Formula  Space group  Case  Theory  Remark  Enthalpy of formation [eV atom⁻¹]
Hf₄Ni₄TlInSb₂  I-4  -  r2SCAN  -  -0.59
La₂LuAg  I4/mmm  -  r2SCAN  -  -0.12
LaPdPtGe₂  I-4m2  -  AM05  -  -0.89
Ti₂Ni₆B  Fm-3m  -  TM  -  -0.34
TiCo₆Al₅  Cmmm  -  r2SCAN  -  -0.53
Sn2SiGe2  Cm  -  PET-OMAD-S (machine-learned potential)  -  0.08
La2Ir4GaSi3  P-4m2  -  PBEsol  -  -0.98
CrFe5Al2  I4/mmm  -  r2SCAN  doubtful: it relaxed to a cell whose proportions differ from the given one's by over 8%  -0.01
W₂Mo₂Se₃Te₅  Cm  -  LDA  doubtful: it includes the strain energy of another functional's geometry  -0.35
PtAg₂CuAl₄  P3m1  -  TPSS  doubtful: it includes the strain energy of another functional's geometry  -0.29
TiVS₄  P-3m1  -  rVV10  -  -1.19
Co5Cu2  C2/m  -  N12  doubtful: it includes the strain energy of another functional's geometry  0.12
Cu₂ZnGa₂S₅  Cm  -  MACE-MPA-0+D3(BJ) (machine-learned potential)  -  -0.69
Cs₂MgSnSe₄  I-42m  -  PET-MAD-S 1.6 (machine-learned potential)  -  -1.18
Mg₂ZrAg  I4/mmm  -  PET-OMat-S (machine-learned potential)  -  -0.05
ScTiSnN  P-3m1  -  HSE06  -  -1.24
Ge₆Se₅Te  C2/m  -  BEEF-vdW  -  -0.19
FeAlGe  P4/nmm  -  AM05  doubtful: it includes the strain energy of another functional's geometry  -0.30
Ba₃RuO₆  C2/m  -  PBEsol  -  -2.17
Ag6SbNbS8  P-4m2  -  PBEsol  -  -0.20
Mn₂Pd₄SiGe  Amm2  ferromagnetic  r2SCAN  doubtful: it includes the strain energy of another functional's geometry  -0.52
Fe6PbSi  R-3m  -  WC  -  0.05
Sr₂Zn₃GaSn₄  P-4m2  -  PBEsol  -  -0.37
Ca₂MgCu₂  Immm  -  PBEsol  -  -0.10
PbSi₇C₂  Imm2  -  optB88-vdW  -  0.34
CuIn3  Pm-3m  -  SCAN  doubtful: it includes the strain energy of another functional's geometry  0.18
Tl₂RhCl₂Br₄  C2/m  -  r2SCAN  -  -0.87
Sc₂Al₃P₃S₃  Pmm2  -  N12  -  -0.90
Zr₂Cu₂GeSiSb₂  P-4m2  -  r²SCAN+SOC  -  -0.45
Mo₂Re₂S₇Se  P3m1  -  r²SCAN+D3(BJ)  -  -0.69
Pd2Si3  P-4c2  -  PBEsol  -  -0.25
AgCu  P4/mmm  -  r2SCAN  -  0.12